DD-PBE0 on HSE06 geometries run on diamond cubic elemental silicon (Fd-3m), complex formed by a substitutional Al atom and C in an interstitial position, charge 0, spin 1/2, about C2v symmetry, nucleus: Si with 1 C at 1.82 Å and 3 Si at 2.33 to 2.46 Å, 1.82 Å from the atom with the most spin, mean of 2 alike (remark: the isotropic part lacks core polarization) finished: isotropic hyperfine constant a(²⁹Si) = 25.5 MHz, anisotropic HF interaction constant b for ²⁹Si (defined by A∥ = a + 2b) = -0.15 MHz
hybrid DFT (HSE06) run on 4H-carborundum, complex formed by a Cl dopant on a C site and O in an interstitial position, 4H polytype, charge 0, spin 1/2, on the quasi-cubic site of C, about Cs symmetry, nucleus: Si with 4 C at 1.87 to 1.89 Å, 4.83 Å from the atom with the most spin, mean of 2 alike (remark: the isotropic part lacks core polarization) finished: isotropic hyperfine constant a(²⁹Si) = -27.5 MHz, anisotropic HF interaction constant b for ²⁹Si (defined by A∥ = a + 2b) = -1.47 MHz